First-principles data

isolated slab with 8 metal-atom layers built from bulk ferroelectric Pca21 Hf₀.₅Zr₀.₅O₂ in the (011) orientation, polar axis ∥ c, Hf–Zr alternating planes, -3% biaxial strain, 1(OH⁻ on +P face + H⁺ on −P face) per 35 Å²; r2SCAN on r2SCAN+rVV10 geometries (remark: not checked against measurements; it may have no barrier to the lower form; only metastable); surface energy σ (mean of both faces, relative to the equally strained crystal and free H2O at 0 K): 1.11 J m⁻²; energy referenced to zero-strain bulk m-phase (P21/c) and free H₂O at 0 K: 448.0 meV per cation